Calculated properties

Crystal; Symmetry; System; measured; Functional; Remark; Result
In3AlAs2Sb2; Amm2; -; -; DFT-r2SCAN; -; energy of formation -0.32 eV/atom
C4H5NO4S; P-1; +4.5% biaxial strain in the (001) plane, other dimensions held; -; r²SCAN+D3(BJ); -; calculated smallest direct gap 4.103 eV
MnNiAl2; P4/mmm; -; -; DFT-HSE06; -; "density of states within about 0.2 eV of the Fermi level 0.250 states/eV per atom; spin polarisation near the Fermi level -14.78 %; largest spin moment on one atom 4.095 μB"
Na2BeGeAs2; P3m1; -; -; r²SCAN0; -; "calculated smallest direct gap 2.712 eV; median energy of the optical transitions 5.082 eV"
In3Ga5N5As3; Pmm2; -; -; DFT-r2SCAN; -; "reflectance at 589 nm 24.27 %; refractive index at 589 nm 2.907; extinction coefficient at 193 nm 2.016"
SnGe2O3; P21/m; -; -; rev-vdW-DF2; -; energy of formation -1.29 eV/atom
UO2H2; R-3m; -; -; rVV10; -; bulk modulus 31 GPa
rock-salt SrO; -; -; shear modulus 58.69 GPa (rock salt, single crystal, 298 K, Hill average from single-crystal constants, ultrasonic pulse), Young's modulus 143 GPa (cubic, 293 K, polycrystal average from single-crystal data), C11 170 GPa (298 K), C44 59 GPa (rock salt, single crystal), transverse speed of sound 3.435 km/s (rock salt, single crystal, 298 K, Hill average from single-crystal constants, ultrasonic pulse); DFT-PBEsol; -; "shear modulus (Hill average) 59.48 GPa; Young's modulus (Hill average) 147.3 GPa; elastic constant C11 185.6 GPa; elastic constant C44 53.95 GPa; transverse speed of sound in a polycrystal 3.420 km/s"
Ta2Ir5Mn; Amm2; -; -; vdW-DF-cx; -; "density of states within about 0.2 eV of the Fermi level 0.584 states/eV per atom; spin polarisation near the Fermi level -16.59 %; largest spin moment on one atom 2.560 μB"
C2H6IAs; Pbca; -; -; DFT (LDA); doubtful: it includes the strain energy of another functional's geometry; energy of formation -0.21 eV/atom
K2ScTlBr6; R3; -; -; DFT-PBEsol; -; calculated band gap 2.90 eV
ZnPbTe2; P4/mmm; -; -; DFT-PBEsol; -; elastic Debye temperature 184.8 K
Mg2YSbO6; R3; +2.4% shear strain between [0001] and [1-100]; -; DFT-PBEsol; -; mean electron mass 0.43 m_e
Ru2Pt2PdMn2Ni; C2/m; -; -; PET-OMat-S (machine-learned potential); -; volume 13.9 Å³/atom
NbTaW4CN5; Pm; -; -; r²SCAN+rVV10; -; volume 10.4 Å³/atom
MoCu; Pnma; -; -; PET-OMAD-S (machine-learned potential); -; volume 13.4 Å³/atom
Mg3Hg4Se2Te5; R3m; +1.6% uniaxial strain along [0001]; -; BEEF-vdW; -; calculated band gap 0.00 eV
BaMn2F6; P-31m; spins up-up-down; -; DFT-r2SCAN; -; "largest spin moment on one atom 4.263 μB; energy relative to the parallel start -0.012 meV per Mn atom"
BaSrMnO4; I4mm; -; -; DFT-PBEsol; -; calculated band gap 0.45 eV
CAsF5N2OSe2; P21/c; -; -; r²SCAN+rVV10; doubtful; hole mass (harmonic mean over directions) 4.965 m_e
Zr2NbSi2; P4/mbm; -1.2% uniaxial strain along [110]; -; DFT-r2SCAN; -; mean transverse strain 0.322 %
AgAl3In2Se8; P-4; -; -; PET-OMat-S (machine-learned potential); -; energy of formation -0.67 eV/atom
PtCu15; P-6m2; -; -; r²SCAN+SOC; -; energy of formation -0.02 eV/atom
AlB2-type TiB2; P6/mmm; +1.12% shear strain between [1-100] and [11-20]; -; r²SCAN+rVV10; -; "density of states within about 0.2 eV of the Fermi level 0.128 states/eV per atom; energy relative to the unstrained cell 1.029 meV/atom; shear stress 3.466 GPa"